Calculated properties

bismuth copper oxide (Bi₂CuO₄) (Pnnm), bands: r2scan / r²SCAN / width W of the frontier d bands: 0.61 eV / strongest hopping in the frontier d bands: 0.095 eV / spread of the frontier d orbitals' levels: 0.00 eV
copper fluoride (CuF₂) (P4₂/n) / GGA-PBEsol / width W of the frontier d bands: 2.65 eV / strongest hopping in the frontier d bands: 0.307 eV / dimensions in which the strong hoppings join the ions: 3 / spread of the frontier d orbitals' levels: 1.14 eV
Ba₂NiTeO₆ (R-3m), bands: r2scan / r²SCAN / width W of the frontier d bands: 0.97 eV / strongest hopping in the frontier d bands: 0.135 eV / spread of the frontier d orbitals' levels: 0.00 eV
copper titanium chloride (Cu₃TiCl₆) (P31m), bands: r2scan / r²SCAN / width W of the frontier d bands: 0.42 eV / strongest hopping in the frontier d bands: 0.070 eV / dimensions in which the strong hoppings join the ions: 1 / spread of the frontier d orbitals' levels: 0.11 eV
Sr₂FeO₃Br (P4/nmm), bands: r2scan / r²SCAN / width W of the frontier d bands: 4.89 eV / strongest hopping in the frontier d bands: 0.498 eV / spread of the frontier d orbitals' levels: 2.27 eV
K₂NbI₄F₂ (I4/mmm), bands: r2scan / r²SCAN / width W of the frontier d bands: 0.46 eV / strongest hopping in the frontier d bands: 0.055 eV / spread of the frontier d orbitals' levels: 0.00 eV
rutile FeF₂ (P4₂/mnm), bands: r2scan / r²SCAN / width W of the frontier d bands: 3.33 eV / strongest hopping in the frontier d bands: 0.198 eV / spread of the frontier d orbitals' levels: 2.50 eV
magnesium vanadium oxide (MgVO₂) (R-3m) / GGA-PBEsol / width W of the frontier d bands: 3.00 eV / strongest hopping in the frontier d bands: 0.512 eV / spread of the frontier d orbitals' levels: 0.01 eV